optB88-vdW run on SrIrBN [P4/nmm], (100) surface, 13.1 Å film finished: workfunction = 3.3 eV
r2SCAN+SOC run on PdAgSn4 [P4/mmm], (101) surface, 15.1 Å film finished: workfunction = 4.3 eV
HSE12 run on SrCa2Zn2Ga2 [R-3m], (11-20) surface, 9.0 Å film finished: workfunction = 3.3 eV
vdW-DF3-opt2 run on Ti3In(111) surface [#221], 9.5 Å film finished: workfunction = 4.5 eV